r²SCAN predicts that rhombohedral FeTa2V3 in R-3m, No. 166 has a largest spin magnetic moment in an atom-centered sphere of 1.54 Bohr magnetons.